Calculated properties

Formula & Symmetry & Functional & Formation energy [eV per atom] \\
\hline
Cs3La2NpS6 & C2/m & r2SCAN+rVV10 & -2.10 \\